Computed values

the reaction RhCl(CO)2* → RhCl(CO)* + CO* on Rh(211) precovered with 3.7 Si per nm² (1.07 nm² cell) was studied in optB88-vdW//rev-vdW-DF2 (remark: the same calculation in rev-vdW-DF2 missed its lab check on clean surfaces' barriers; a bond is so stretched that an adsorbate may be little more than its pieces; a ligand is bound by another atom than usual; an adsorbed state may be short-lived; it may split as it lands), where its activation energy from the adsorbed reactant equals 0.02 eV.

CH3OH* dissociation to CH3O* + H* on CH2CHCH2/Ru(0001) with 2.9 CH2CHCH2 species/nm² (1.02 nm² cell) was studied in optB88-vdW//rev-vdW-DF2 (remark: the same calculation in rev-vdW-DF2 missed its lab check on clean surfaces' barriers), where its activation energy from the adsorbed reactant equals 0.61 eV and its reverse E_a relative to isolated adsorbed products equals 1.23 eV.

IrCl3* → IrCl2* + Cl* on Ir(111) already carrying 9.7 × 10¹⁴ O adatoms/cm² (1.03 nm² cell) was studied in optB88-vdW//rev-vdW-DF2 (remark: the same calculation in rev-vdW-DF2 missed its lab check on clean surfaces' barriers; the layer rearranges into a higher form than its reference, and a lower one may exist; the search may have missed a lower arrangement of the layer), where its activation energy from the adsorbed reactant equals 0.49 eV, its transition-state energy relative to the gas-phase reactant equals -2.15 eV and its ΔE_TS relative to the clean surface (gas-phase reference for both) equals 2.06 eV.

CH3CH2I* dissociation to CH2CH2I* + H* on PF3/Mo(110) with 3.6 PF3 species/nm² (1.12 nm² cell) was studied in r²SCAN+rVV10//rev-vdW-DF2 (remark: the same calculation in rev-vdW-DF2 missed its lab check on clean surfaces' barriers; the saddle is mainly another motion than the bond's breaking; further bonds break past the saddle), where its activation energy from the adsorbed reactant equals 0.19 eV and its reverse E_a relative to isolated adsorbed products equals 0.83 eV.